First-principles data

According to r2SCAN, a Ga atom (bonded to 4 O; 3.76 Å from the defect) at an O vacancy (charge 0; the missing O was bonded to 2 In, 1 Ga and 1 Zn; nearest metals Zn at 1.5 Å, In at 1.9 Å, Ga at 2.1 Å, In at 3.0 Å and Ga at 3.6 Å) in melt-quenched amorphous InGaZnO4 (quench rate 3 K/ps) (remark: such values missed their lab check; a learned potential made the glass; includes a lasting rearrangement of the glass; the sign means little, as η is near 1) has a C_Q(⁷¹Ga) of -12.1 MHz and a η (EFG) of 0.94.